Computed values

orthorhombic PdCs2As2 in Cmcm, #63 / r²SCAN+rVV10 (remark: without LO-TO splitting) / highest-frequency Γ mode without LO–TO splitting: 291 1/cm
CuCrO4 in C2/c / r2SCAN meta-GGA (remark: without LO-TO splitting) / highest-frequency Γ mode without LO–TO splitting: 978 1/cm
tetragonal Cr2CuO4 in I41/amd, #141 / r²SCAN+U (remark: without LO-TO splitting) / highest-frequency Γ mode without LO–TO splitting: 639 1/cm
CsNi(CN)2Cl in I4/mmm / r2SCAN meta-GGA (remark: without LO-TO splitting) / highest-frequency Γ mode without LO–TO splitting: 2229 1/cm